Cs2Rh2Cu4P5 [I4/mmm]
functional: r²SCAN
formation energy per atom: -0.47 eV/atom

Ba3Sr(O2)4 [Cmmm]
functional: HSE
calculated smallest direct gap: 3.94 eV

hexagonal WCoP [P-62m]
functional: r²SCAN
crystallographic density D_x: 12.63 g/cc
energy relative to competing phases: 9 meV atom⁻¹
cohesion energy: 5.72 eV/atom
density of states at the Fermi energy: 0.59 per eV per atom

tetragonal Zn3BeAl8O16 [I-42d]
functional: r²SCAN
magnetization M: 0.00 Bohr magnetons per atom

rhombohedral Mg11GeSe8S4 [R-3m]
functional: the study of doping limits (r2SCAN, against HSE06's band edges)
p-type pinning energy relative to the VBM: -0.18 eV
n-type doping limit below the CBM: 1.77 eV

CaLu2HfSe6 [C2]
functional: r²SCAN
cell volume per atom: 27.2 Å³ per atom

In4AlAs5 [R3m]
functional: HSE
calculated smallest direct gap: 0.68 eV
calculated E_g (with SOC): 0.56 eV
crystallographic density D_x: 5.23 g/cc
energy relative to competing phases: 18 meV atom⁻¹

Zn3Al2Sb2Te3 [C2]
functional: r2SCAN+rVV10
static dielectric constant for point-charge screening: 11.2

monoclinic NaTi2Ta2N5 [C2/m]
functional: GGA-PBEsol
modulus of rigidity: 170 GPa
elastic modulus: 416 GPa

monoclinic VO2F (vanadium dioxide fluoride) [C2/c], (1 1 1)-oriented surface
functional: r2SCAN+U+rVV10
surface formation energy: 0.33 J/m^2

tetragonal CdZnO2 [P4_12_12]
functional: HSE
calculated bandgap energy: 1.62 eV

hexagonal ZrCl3 (zirconium(III) chloride) [P6_3/mcm], (21-30)-oriented surface, slab: large
functional: r²SCAN
E_ads(H) from r2SCAN: 0.37 eV
CO adsorption energy (r2SCAN): -0.04 eV
r2SCAN adsorption energy of H relative to that of CO: 0.41 eV

NiZnP [F-43m]
functional: r²SCAN
formation energy per atom: -0.30 eV/atom

monoclinic Pd2Au10Sn3 [Cm]
functional: r²SCAN
magnetization M: 0.00 Bohr magnetons per atom

(1 0 3) tetragonal LuIr2B2 surface [I4/mmm]
functional: GGA-PBEsol
work function φ: 4.33 eV

rhombohedral Zr4TlC2Bi3 [R-3m]
functional: r²SCAN
formation energy per atom: -0.62 eV/atom

rhombohedral Ca3Mg3Te2O12 [R3]
functional: r2SCAN+U, scaled to measurement
r2SCAN+U-derived photon energy of Mn(II) emission: 1.80 eV

orthorhombic Pb2TiO6 [Pbcn]
functional: G₀W₀@r2SCAN
quasi-particle gap from single-shot GW: 1.98 eV

trigonal K2Sc6Se3S6 [P-31m]
functional: r²SCAN
cell volume per atom: 23.4 Å³ per atom

CaBe11Se12 [P-31m]
functional: HSE
energy relative to competing phases: 569 meV atom⁻¹

rhombohedral AgBiTe2 (silver bismuth ditelluride) [R-3m]
functional: r2SCAN+rVV10
crystallographic density D_x: 8.18 g/cc
cohesion energy: 2.87 eV/atom
density of states at the Fermi energy: 0.036 per eV per atom
measured: AgBiTe2 (phase not stated): density 8.14 g/cm³ (X-ray density)

trigonal Mg2Nb2C [P-3m1]
functional: r²SCAN
energy relative to competing phases: 60 meV atom⁻¹
density of states at the Fermi energy: 0.36 per eV per atom

Hf3Cd2B4 [P-3m1]
functional: r²SCAN
formation energy per atom: -0.72 eV/atom

tetragonal BiAl2Se4 [P4/nnc]
functional: r2SCAN+rVV10
incompressibility: 26 GPa